[MACE-MPA-0 (machine-learned potential)] stannite Cu2HgGeS4, S-site Bi (Bi_S), on 1 of 16 sublattice sites: energy of substitution = 1.5 eV
[PBEsol] Mg2Ag2In, (100)-cut slab, thickness: approx. 8 Å, indexing: ordered cell: work function Φ = 3.9 eV
[HSE06] SrPdAg in Imma: elastic Debye temperature θD = 214.4 K
[PBEsol] Y2Ni3B6 in Cmmm, (0 1 0) surface plane, 12.9 Å slab: work function Φ = 3.2 eV
[r²SCAN] Ag4Cu3Al in R3m, Au substituting for Ag (site 1 of 4), 1 in 16: unit cell dimension a = 2.809 Å, cell parameter along the c axis = 52.65 Å, average distance from the impurity site to the 12 nearest atoms = 2.815 Å, atomic volume change ΔΩ/Ω0 = 0.106 %
[LDA] Co3Ni in Pmmn, (1 0 0) surface plane, 11.9 Å slab: net magnetization = 1.4 μB/atom
[PET-OMat-S (machine-learned potential)] La2Y3PdPt in P-1: aggregate shear-wave velocity VS = 1.770 km s⁻¹, elastic Debye temperature θD = 192.4 K
[r²SCAN] fergusonite lutetium tantalate in C2/c: calculated maximum bandgap in the neighbourhood of the Fermi energy = 4.545 eV, calculated gap between the highest occupied and lowest unoccupied levels = 4.545 eV